Rh3In3Ga (space group R-3m) was studied in r²SCAN, where its states at the Fermi level equals 0.56 per eV per atom.
Within r²SCAN, Ca2PdSn3 (space group Cm) is found to have a states at the Fermi level of 0.35 per eV per atom.
Sr2LaIn3 (space group Cmmm) was studied in r²SCAN, where its states at the Fermi level equals 0.48 per eV per atom.
K4NaMg3F12 (space group Im-3m) was studied in r²SCAN, where its states at the Fermi level equals 0.54 per eV per atom.
Within r²SCAN, Sr4Pd3Sn (space group Pmm2) is found to have a states at the Fermi level of 0.54 per eV per atom.
Cr5Rh6Zn (space group Immm) was studied in r²SCAN, where its states at the Fermi level equals 0.92 per eV per atom.
Within r²SCAN+rVV10, Na4UZr3Te8 (space group R-3m) is found to have a states at the Fermi level of 0.43 per eV per atom.
Within r²SCAN, La5Pt6 (space group Cmmm) is found to have a states at the Fermi level of 0.66 per eV per atom.
Within r²SCAN, MnFe3 (space group P6_3/mmc) is found to have a states at the Fermi level of 0.71 per eV per atom.
Within r²SCAN, Li3Pd (space group Fm-3m) is found to have a states at the Fermi level of 0.25 per eV per atom.
Cr3Se2S2 (space group C2/m) was studied in r²SCAN, where its states at the Fermi level equals 0.28 per eV per atom.
HfPd6Ga (space group P4/mmm) was studied in r²SCAN, where its states at the Fermi level equals 0.29 per eV per atom.